Calculated properties

When the reaction SiCl2(g) + H* → SiHCl2* (insertion in a surface bond) at a surface Si atom on hydrogen-terminated Si(001)-2×1 surface, in-plane strain +3.0% (positive = tensile) (2.51 nm² cell) is calculated with ωB97M-V//r2SCAN+rVV10 with a CCSD(T) cluster correction (remark: not checked against measurements), the pre-reaction adsorption energy, negative when bound is -0.59 eV and the product energy referenced to the separated reactants is -1.98 eV.

We ran RPBE//r2SCAN+rVV10 on the reaction SiH4(g) → SiH3* + H* (dissociative adsorption) at two neighbouring rebonded atoms at a step's foot (bare Ge and bare Ge) on otherwise H-covered Si(001)-(2×1) with SB steps (rebonded) (4.73 nm² cell) (remark: not checked against measurements) and found that its pre-reaction adsorption energy, negative when bound is 0.02 eV and its product energy referenced to the separated reactants is -1.47 eV.

We ran RPBE//r2SCAN+rVV10 on the reaction SiH4(g) → SiH3* + H* (dissociative adsorption; SiH3 goes to the As atom and H to the Ga atom) at a threefold atom at the trench's edge and the dimer atom that it bears (bare Ga and bare As) on clean GaAs(001)-(2×4)β2 (2.55 nm² cell) (remark: not checked against measurements) and found that its pre-reaction adsorption energy, negative when bound is 0.12 eV and its product energy referenced to the separated reactants is -0.12 eV.

When the etch step *Hf + *OH + HBr(g) → *Hf-Br + H2O(g) (HBr turning OH into H2O) on hydroxylated monoclinic HfO<sub>2</sub>(001), with 7.6 bridging OH per nm² (1.06 nm² cell) is calculated with HSE06-D3(BJ)//r2SCAN+rVV10 (remark: not checked against measurements), the binding energy of the reactant on the surface before reaction (negative if bound) is -0.44 eV and the reaction energy from the separated reactants to the separated products is -0.07 eV.

When the reaction H(g) + Cl* → HCl(g) (abstraction by a radical) at a surface C atom on otherwise H-covered diamond(111) (a neighbouring C bears H, 0.88 nm² cell) is calculated with ωB97M-V//r2SCAN+rVV10 (remark: not checked against measurements), the pre-reaction adsorption energy, negative when bound is 0.06 eV, the reaction energy from separated reactants to separated products is -0.65 eV, the reaction energy excluding product desorption (separated reactants to adsorbed products) is -0.86 eV and the product desorption energy is 0.21 eV.

We ran r2SCAN+rVV10 on the reaction H2(g) → H* + H* (dissociative adsorption; H goes to the In adatom and H to the In rest atom) at an adatom and the nearest rest atom (bare In and bare In) on InN(0001)-(2×2)-In_ad, clean surface (1.30 nm² cell) (remark: not checked against measurements) and found that its pre-reaction adsorption energy, negative when bound is -0.13 eV.

We ran HSE06-D3(BJ)//r2SCAN+rVV10 on the reaction O-Zr(C5H5)(NMe2)2* + H → O-Zr(C5H5)(NMe2)(NMeCH2)* + H2 (hydrogen abstraction by a radical; following O-H* + ZrCp(NMe2)3 → O-Zr(C5H5)(NMe2)2* + HNMe2; the grafted Zr is bonded to one O of the surface) on α-cristobalite SiO2(101) with 4.9 single silanols per nm² (1.63 nm² cell) (remark: not checked against measurements; no other adsorption site was searched) and found that its reactant E<sub>ad</sub> (negative for exothermic adsorption) is 0.06 eV.

When the ligand transfer O* + NbCl5 → O-NbCl4* + Cl*, which hands Cl to a top Mo atom (originally bonded to 6 O) on bare (010) surface of α-MoO<sub>3</sub> (1.29 nm² cell) is calculated with RPBE//r2SCAN+rVV10 (remark: not checked against measurements; the slab may be too thin), the binding energy of the reactant on the surface before reaction (negative if bound) is 0.48 eV and the energy of reaction, separated reactants to product is 1.82 eV.

We ran HSE06-D3(BJ)//r2SCAN+rVV10 on the reaction N-H* + ZnEt2 → N-ZnEt* + C2H6 (first ligand exchange) on NH<sub>2</sub>/H-terminated AlN(10-10), with one NH<sub>2</sub> per surface Al and one H per surface N (0.93 nm² cell) (remark: not checked against measurements) and found that its pre-reaction adsorption energy, negative when bound is -0.82 eV, its reaction energy from separated reactants to separated products is -1.61 eV, its reaction energy ΔE, separated reactants → separated products, at the most favorable site found is -1.69 eV, its reaction energy excluding product desorption (separated reactants to adsorbed products) is -1.89 eV and its product desorption energy is 0.28 eV.

When the reaction O-Zr(NMe2)3* + H2O → O-Zr(NMe2)2(OH)* + HNMe2 (co-reactant's ligand exchange; following O-H* + Zr(NMe2)4 → O-Zr(NMe2)3* + HNMe2; the grafted Zr is bonded to one O and one OH of the surface) on a-InGaZnO<sub>4</sub> with 6.9 OH/nm² (1.16 nm² cell) is calculated with HSE06-D3(BJ)//r2SCAN+rVV10 (remark: not checked against measurements; one patch of a glass that a learned potential made), the pre-reaction adsorption energy, negative when bound is -1.07 eV, the reaction energy from separated reactants to separated products is -1.05 eV, the reaction energy excluding product desorption (separated reactants to adsorbed products) is -1.30 eV and the product desorption energy is 0.25 eV.

When the etch step (*NH)2(*O)Si(OH) + HF(g) → (*NH)(*O)SiF(OH) + *NH2 (HF breaking the Si-N back bond) on amorphous Si<sub>2</sub>N<sub>2</sub>O surface bearing 1.7 NH<sub>2</sub> groups, 3.4 OH groups and 3.4 NH groups per square nanometer (at the Si that starts bonded to O at 1.62, O at 1.66, N at 1.70 and N at 1.73 Å, whose 1.73 Å bond breaks, 1.18 nm² cell) is calculated with r2SCAN+rVV10 (remark: not checked against measurements; one patch of a glass that a learned potential made; one site of one small amorphous model; the surface is metastable, as it has a lower form), the initial-state adsorption energy E<sub>ad</sub> (negative for binding) is -0.88 eV and the relative energy of the product at the best site found (separated reactants as zero) is -1.30 eV.

We ran HSE06-D3(BJ)//r2SCAN+rVV10 on the reaction SiH3CH3(g) → SiH2CH3* + H* (dissociative adsorption; SiH2CH3 goes to the C atom and H to the Si atom) at the two atoms of one dimer (bare Si and bare C) on clean silicon (001) surface with a 2×1 reconstruction (2.36 nm² cell) (remark: not checked against measurements) and found that its pre-reaction adsorption energy, negative when bound is -0.56 eV and its product energy referenced to the separated reactants is -2.52 eV.

When the reaction H2(g) + Cl* → H* + HCl(g) (exchange with a surface group; the molecule's H atom bonds to the surface group's Cl atom, and the rest of the molecule stays on the surface) at a surface Ga atom on otherwise H-terminated GaN(0001) (H on three top atoms in four, a neighbouring Ga bears H, 1.05 nm² cell) is calculated with rev-vdW-DF2//r2SCAN+rVV10 (remark: not checked against measurements), the pre-reaction adsorption energy, negative when bound is -0.21 eV and the reaction energy from separated reactants to separated products is 1.09 eV.

When the ligand transfer F* + AlCl(CH3)2 → CH3* + AlFCl(CH3), which hands CH3 to a top Al atom (originally bonded to 5 F) on α-AlF3(01-12) at its fivefold site (1.92 nm² cell) is calculated with rev-vdW-DF2//r2SCAN+rVV10 (remark: not checked against measurements), the binding energy of the reactant on the surface before reaction (negative if bound) is -1.89 eV, the reaction energy from the separated reactants to the separated products is 0.80 eV, the E(adsorbed products) − E(separated reactants) is -1.59 eV and the E<sub>des</sub> of the gaseous product is 2.39 eV.

We ran r2SCAN+rVV10 on the etch step (*N)2(*NH)Si(SH) + H2O(g) → (*N)2Si(OH)(SH)···*NH2 (H2O adding across the Si-N back bond (to *NH)) on β-phase Si<sub>3</sub>N<sub>4</sub> (0001) surface functionalized with NH<sub>2</sub> at 6.0 groups/nm² and NH at 6.0 groups/nm² (1.50 nm² cell) (remark: not checked against measurements) and found that its initial-state adsorption energy E<sub>ad</sub> (negative for binding) is -0.45 eV and its relative energy of the product (separated reactants = 0) is 0.69 eV.

When the reaction O-H* + MoO2Cl2 → O-MoO2Cl* + HCl (first ligand exchange) on hydroxylated h-La<sub>2</sub>O<sub>3</sub>(0001) with 10.0 OH/nm² (1.20 nm² cell) is calculated with RPBE//r2SCAN+rVV10 (remark: not checked against measurements; a more strongly bound state lies off this path; other bonds change too), the pre-reaction adsorption energy, negative when bound is -1.17 eV.

When the etch step (*Ge)3GeF + H2O(g) → (*Ge)2GeF(OH) + *GeH (H2O breaking the Ge-Ge back bond) on Ge(111), with one H on each top Ge atom (1.25 nm² cell) is calculated with HSE06-D3(BJ)//r2SCAN+rVV10 (remark: not checked against measurements), the initial-state adsorption energy E<sub>ad</sub> (negative for binding) is -0.30 eV and the relative energy of the product (separated reactants = 0) is 0.69 eV.

When the etch step HCl(g) → Cl (on 1 Zr) + H (on 1 O) (HCl splitting its H-Cl bond, starting over Zr and O) on fluorinated monoclinic ZrO2(-111), with 18.0 F per nm² (1.33 nm² cell) is calculated with RPBE//r2SCAN+rVV10 (remark: not checked against measurements; the surface is metastable, as it has a lower form), the initial-state adsorption energy E<sub>ad</sub> (negative for binding) is 0.29 eV and the relative energy of the product (separated reactants = 0) is 1.72 eV.

When the reaction SiMe3Cl → SiMe3* + Cl* (dissociative adsorption) on TiN(100) clean surface (1.16 nm² cell) is calculated with r2SCAN+rVV10 (remark: not checked against measurements; its electronic state is in doubt), the pre-reaction adsorption energy, negative when bound is -0.70 eV.

We ran RPBE//r2SCAN+rVV10 on the ligand transfer O* + NbCl5 → O-NbCl4* + Cl*, which hands Cl to a top Al atom (originally bonded to 3 O) on bare (0001) surface of α-Al<sub>2</sub>O<sub>3</sub> (1.37 nm² cell) (remark: not checked against measurements) and found that its binding energy of the reactant on the surface before reaction (negative if bound) is -0.90 eV, its energy of reaction, separated reactants to product is -1.62 eV and its product energy relative to the isolated reactants, at the most favourable site found is -2.05 eV.

When the ligand transfer F* + BCl3 → Cl* + BFCl2, which hands Cl to a top Zr atom (originally bonded to 6 F) on β-ZrF<sub>4</sub> (-111) surface (1.80 nm² cell) is calculated with rev-vdW-DF2//r2SCAN+rVV10 (remark: not checked against measurements), the binding energy of the reactant on the surface before reaction (negative if bound) is -0.39 eV, the reaction energy from the separated reactants to the separated products is -0.26 eV, the E(adsorbed products) − E(separated reactants) is -0.59 eV and the E<sub>des</sub> of the gaseous product is 0.33 eV.